First-principles data

DFT-r2SCAN gives a (0001) slab of CrIr$_{3}$ in No. 194 (4.3 Å film) a magnetization M of 0.54 Bohr magnetons per atom.

DFT-PBEsol gives a (101)-oriented slab of V$_{8}$Pt (about 11 Å thick ({310} on the underlying cubic axes)) a unit cell dimension a of 8.843 Å, a lattice parameter b of 9.343 Å, an average nearest-neighbor distance ⟨d$_{NN}$⟩ of 2.460 Å and a height difference Δz between the highest and lowest atoms of 10.06 Å.

BEEF-vdW gives a neutral Sr vacancy (10-fold site) in Ba2Sr2Pd in P4/mmm (30-atom cell, from the pure elements) (remark: doubtful: it includes the strain energy of another functional's geometry) a defect formation energy of 1.47 eV.

HISS gives a (11$\bar{2}$0) slab of HfNi$_{2}$As$_{2}$ in No. 164 (5.9 Å film) a theoretical bandgap energy of 0.00 eV.

PET-MAD-S 1.6 (machine-learned potential) gives Al$_{2}$SeS$_{2}$ in No. 9 an atomic volume of 23.1 Å^3/atom.

r2SCAN+D4 gives a neutral missing In atom (site 6 of 7) in In$_{7}$As$_{3}$Sb$_{4}$ in No. 8 (42-atom cell, from the pure elements) (remark: doubtful: it includes the strain energy of another functional's geometry) a defect formation energy of 2.59 eV.

rev-vdW-DF2 predicts that a free-standing 2D crystal of 12H polytype of CdI$_{2}$ in No. 164 (1 layer) has a valence band maximum below the vacuum level of 6.44 eV.

r2SCAN+D3(BJ) predicts that a neutral S vacancy (site 6 of 8) in Hf2ZrTiS8 in P3m1 (36-atom cell, from the pure elements) has a defect formation energy of 1.84 eV.